Calculated properties

According to r2SCAN+rVV10, TlAgCeBr6 (P-31c, #163) has a magnitude of e²qQ/h at the Br site of 75.5 MHz and a highest-frequency Br NQR line of 39.2 MHz.
At the DFT (r2SCAN) level, Co2ZnGa (P4/mmm, #123) shows a magnitude of e²qQ/h at the Zn site of 5.33 MHz, a highest-frequency Zn NQR line of 1.60 MHz, a principal component of the electric field gradient at the gallium site of 0.41 ×10²¹ V/m², a quadrupole asymmetry parameter for gallium of 0.00, a magnitude of e²qQ/h at the Ga site of 1.69 MHz and a highest-frequency Ga NQR line of 0.845 MHz.
At the r2SCAN+U level, CoCrO4 (I41md) shows a magnitude of e²qQ/h at the Cr site of 21.3 MHz and a highest-frequency Cr NQR line of 11.1 MHz.
According to DFT (r2SCAN), TaVIr2 (P4/mmm, #123) has a magnitude of e²qQ/h at the V site of 1.27 MHz and a highest-frequency V NQR line of 0.272 MHz.
At the r2SCAN+rVV10 level, Mg3BiSb (P2_1/m, #11) shows a magnitude of e²qQ/h at the Sb site of 53.3 MHz and a highest-frequency Sb NQR line of 14.7 MHz.
At the DFT (r2SCAN) level, MgCrTiS4 (Imma, #74) shows a magnitude of e²qQ/h at the Cr site of 2.96 MHz, a highest-frequency Cr NQR line of 1.52 MHz, a principal component of the electric field gradient at the titanium site of -6.28 ×10²¹ V/m², a quadrupole asymmetry parameter for titanium of 0.40, a magnitude of e²qQ/h at the Ti site of 37.5 MHz and a highest-frequency Ti NQR line of 7.91 MHz.
According to DFT (r2SCAN), BaLa2FeS5 (I4/mcm) has a magnitude of e²qQ/h at the La site of 17.5 MHz, a highest-frequency La NQR line of 3.55 MHz, a principal component of the electric field gradient at the iron site of -2.94 ×10²¹ V/m² and a quadrupole asymmetry parameter for iron of 0.06.
At the r2SCAN+U+rVV10 level, CoRe2O8 (P-3m1, #164) shows a magnitude of e²qQ/h at the Re site of 154 MHz and a highest-frequency Re NQR line of 46.1 MHz.
According to DFT (r2SCAN), lanthanum oxytelluride (I4/mmm, #139) has a magnitude of e²qQ/h at the O site of 0.337 MHz, a highest-frequency O NQR line of 0.101 MHz, a principal component of the electric field gradient at the tellurium site of -0.111 ×10²¹ V/m² and a quadrupole asymmetry parameter for tellurium of 0.00.
According to DFT (r2SCAN), stannite copper manganese tin selenide has a magnitude of e²qQ/h at the Mn site of 3.84 MHz, a highest-frequency Mn NQR line of 1.15 MHz, a principal component of the electric field gradient at the tin site of 0.08 ×10²¹ V/m², a quadrupole asymmetry parameter for tin of 0.29, a principal component of the electric field gradient at the selenium site of 26.1 ×10²¹ V/m² and a quadrupole asymmetry parameter for selenium of 0.01.
According to DFT (r2SCAN), LaMg2Ag2In2 (R-3m) has a magnitude of e²qQ/h at the In site of 5.00 MHz and a highest-frequency In NQR line of 0.834 MHz.
At the DFT (r2SCAN) level, Ti5CuSb3 (P63/mcm) shows a magnitude of e²qQ/h at the Sb site of 81.1 MHz and a highest-frequency Sb NQR line of 21.9 MHz.
According to r2SCAN+rVV10, PtIn2Bi2Se2 (C2/m) has a magnitude of e²qQ/h at the Bi site of 374 MHz, a highest-frequency Bi NQR line of 58.7 MHz, a principal component of the electric field gradient at the selenium site of 6.82 ×10²¹ V/m² and a quadrupole asymmetry parameter for selenium of 0.85.
At the r2SCAN+rVV10 level, Cs2ThBr6 (P-3m1, #164) shows a magnitude of e²qQ/h at the Th site of 385 MHz, a highest-frequency Th NQR line of 116 MHz, a principal component of the electric field gradient at the bromine site of 5.95 ×10²¹ V/m², a quadrupole asymmetry parameter for bromine of 0.57, a magnitude of e²qQ/h at the Br site of 44.4 MHz and a highest-frequency Br NQR line of 23.4 MHz.
At the r2SCAN+U level, Cs2Cu3ZrF12 (R-3m) shows a magnitude of e²qQ/h at the Cu site of 119 MHz, a highest-frequency Cu NQR line of 59.8 MHz, a principal component of the electric field gradient at the zirconium site of 3.32 ×10²¹ V/m², a quadrupole asymmetry parameter for zirconium of 0.05, a magnitude of e²qQ/h at the Zr site of 14.1 MHz and a highest-frequency Zr NQR line of 4.24 MHz.
According to DFT (r2SCAN), La5Cu2Al (I4/mcm, #140) has a magnitude of e²qQ/h at the Al site of 0.795 MHz and a highest-frequency Al NQR line of 0.238 MHz.
At the r2SCAN+U+rVV10 level, CsLiFe2Cl8 (C2/m) shows a magnitude of e²qQ/h at the Li site of 0.036 MHz, a highest-frequency Li NQR line of 0.021 MHz, a principal component of the electric field gradient at the iron site of -1.44 ×10²¹ V/m² and a quadrupole asymmetry parameter for iron of 0.45.
According to DFT (r2SCAN), K2NiF4-type Sr2HfO4 has a magnitude of e²qQ/h at the Hf site of 250 MHz and a highest-frequency Hf NQR line of 53.6 MHz.
According to DFT (r2SCAN), Sc2CoAuC (P4/mmm, #123) has a magnitude of e²qQ/h at the Co site of 72.9 MHz, a highest-frequency Co NQR line of 15.6 MHz, a principal component of the electric field gradient at the carbon site of -2.26 ×10²¹ V/m² and a quadrupole asymmetry parameter for carbon of 0.00.
At the DFT (r2SCAN) level, Li2Mg2IrAuIn2 (P-4m2, #115) shows a magnitude of e²qQ/h at the In site of 151 MHz and a highest-frequency In NQR line of 24.2 MHz.
According to r2SCAN+U, CaMg14MnO16 (P4/mmm, #123) has a magnitude of e²qQ/h at the Mn site of 6.17 MHz and a highest-frequency Mn NQR line of 1.85 MHz.
At the DFT (r2SCAN) level, ScMg2Au (Cmcm, #63) shows a magnitude of e²qQ/h at the Mg site of 4.43 MHz and a highest-frequency Mg NQR line of 1.32 MHz.
According to DFT (r2SCAN), Ba2IF3 (P-3m1, #164) has a magnitude of e²qQ/h at the I site of 113 MHz and a highest-frequency I NQR line of 34.0 MHz.
According to r2SCAN+rVV10, Sr2BiInS5 (Cmc21) has a magnitude of e²qQ/h at the In site of 192 MHz and a highest-frequency In NQR line of 30.4 MHz.
At the DFT (r2SCAN) level, Sc3NiRh2In3 (P-62m, #189) shows a magnitude of e²qQ/h at the In site of 113 MHz and a highest-frequency In NQR line of 18.6 MHz.
According to r2SCAN+U, BaCu(PO4)Cl (P2_12_12_1, #19) has a magnitude of e²qQ/h at the Cu site of 94.6 MHz, a highest-frequency Cu NQR line of 47.4 MHz, a principal component of the electric field gradient at the phosphorus site of -1.16 ×10²¹ V/m², a quadrupole asymmetry parameter for phosphorus of 0.51, a principal component of the electric field gradient at the chlorine site of -4.58 ×10²¹ V/m² and a quadrupole asymmetry parameter for chlorine of 0.91.
At the DFT (r2SCAN) level, Ru2MnAl (P4/mmm, #123) shows a magnitude of e²qQ/h at the Mn site of 8.17 MHz, a highest-frequency Mn NQR line of 2.44 MHz, a principal component of the electric field gradient at the aluminum site of -0.59 ×10²¹ V/m², a quadrupole asymmetry parameter for aluminum of 0.31, a magnitude of e²qQ/h at the Al site of 2.08 MHz and a highest-frequency Al NQR line of 0.613 MHz.
According to DFT (r2SCAN), NaLi6BiO6 (R-3m, #166) has a magnitude of e²qQ/h at the Li site of 0.181 MHz, a highest-frequency Li NQR line of 0.091 MHz, a principal component of the electric field gradient at the bismuth site of 11.5 ×10²¹ V/m², a quadrupole asymmetry parameter for bismuth of 0.00, a magnitude of e²qQ/h at the Bi site of 117 MHz and a highest-frequency Bi NQR line of 19.5 MHz.
At the DFT (r2SCAN) level, La2NiRh3 (R-3m, #166) shows a magnitude of e²qQ/h at the Ni site of 9.16 MHz, a highest-frequency Ni NQR line of 4.58 MHz, a principal component of the electric field gradient at the rhodium site of -10.6 ×10²¹ V/m² and a quadrupole asymmetry parameter for rhodium of 0.40.
At the DFT (r2SCAN) level, LaAu2ZnGa2 (P-3m1, #164) shows a magnitude of e²qQ/h at the Zn site of 1.59 MHz, a highest-frequency Zn NQR line of 0.478 MHz, a principal component of the electric field gradient at the gallium site of 3.25 ×10²¹ V/m², a quadrupole asymmetry parameter for gallium of 0.00, a magnitude of e²qQ/h at the Ga site of 13.5 MHz and a highest-frequency Ga NQR line of 6.73 MHz.
At the r2SCAN+rVV10 level, RbNaCd2Sb2 (P-3m1, #164) shows a magnitude of e²qQ/h at the Na site of 0.308 MHz, a highest-frequency Na NQR line of 0.154 MHz, a principal component of the electric field gradient at the cadmium site of 12.3 ×10²¹ V/m², a quadrupole asymmetry parameter for cadmium of 0.00, a principal component of the electric field gradient at the antimony site of -13.9 ×10²¹ V/m² and a quadrupole asymmetry parameter for antimony of 0.00.
According to DFT (r2SCAN), ScHfCu2Al4 (Amm2, #38) has a magnitude of e²qQ/h at the Hf site of 688 MHz and a highest-frequency Hf NQR line of 141 MHz.